Calculated properties

intermetallic Sr2Ni2InSn5 (Amm2) by DFT-PBEsol (remark: doubtful) -> energy of mixing ΔE_mix (reference states: SrNiSn3 and SrNiIn3, both in space group I4mm) -12.49 meV per atom